DFT results

K5PtAuO2 (space group P4/mmm), neutral K vacancy (14-fold site), 36-atom cell; r²SCAN; mean outward shift of the defect site's first shell of neighbours 0.111 Å; largest shift of a host atom 0.200 Å